We ran DFT (r2SCAN) on orthorhombic Sc3Co2Ge3 (Cmcm, no. 63) and found that its d_max from Ge to its first coordination shell is 2.452 Å.

When orthorhombic GeSi3O8 (Pmmm, no. 47) (at 10 GPa) is calculated with DFT (PBEsol), the d_max from Ge to its first coordination shell is 1.860 Å and the volume change is -3.317 %.

We ran DFT (PBEsol) on monoclinic Sn2GeSi3N8 (Pm, no. 6) (biaxial ε_∥ = +2.25%, (001) plane) and found that its d_max from Ge to its first coordination shell is 1.836 Å.

When orthorhombic CoCuGe2 (Pmn21, no. 31) is calculated with DFT (PBEsol), the d_max from Ge to its first coordination shell is 2.838 Å.

When Zn2SnGeO6 (C2/m) (-2% uniaxial strain along [001]) is calculated with DFT (r2SCAN), the d_max from Ge to its first coordination shell is 1.962 Å and the average transverse strain is 0.284 %.

We ran rev-vdW-DF2 on SnGeSSe (Pmc21) (-1% biaxial strain in the (001) plane) and found that its d_max from Ge to its first coordination shell is 2.577 Å and its out-of-plane strain normal to (001) is 0.504 %.

When Ni3GeSi2 (P21/m) (+2% biaxial strain in the (001) plane) is calculated with DFT (PBEsol), the d_max from Ge to its first coordination shell is 2.751 Å and the out-of-plane strain normal to (001) is -2.275 %.

We ran DFT (PBEsol) on CsRbGe2Cl6 (Pm) (-1.6% uniaxial strain along [100]) and found that its d_max from Ge to its first coordination shell is 2.340 Å and its average transverse strain is 0.570 %.